Simulation summary

formula & system & method & remark & E$_{f}$ per adsorbate at 0.8 nm⁻² (average, referenced to CH$_{4}$(g) and H$_{2}$(g)) [eV] & E$_{f}$ per adsorbate at 1.6 nm⁻² (average, referenced to CH$_{4}$(g) and H$_{2}$(g)) [eV] & E$_{f}$ per adsorbate at 2.4 nm⁻² (average, referenced to CH$_{4}$(g) and H$_{2}$(g)) [eV] & E$_{f}$ per adsorbate at 3.2 nm⁻² (average, referenced to CH$_{4}$(g) and H$_{2}$(g)) [eV] & E$_{f}$ per adsorbate at 4.1 nm⁻² (average, referenced to CH$_{4}$(g) and H$_{2}$(g)) [eV] & E$_{f}$ per adsorbate at 4.9 nm⁻² (average, referenced to CH$_{4}$(g) and H$_{2}$(g)) [eV] \\
\hline
an adlayer of Cp on Al/Cu-terminated η2-CuAl(001) (axes b < c < a) & 1.23 nm² cell & optB88-vdW//rev-vdW-DF2 & not checked against measurements & 4.68 & 4.74 & 4.74 & 4.89 & 5.20 & 5.44 \\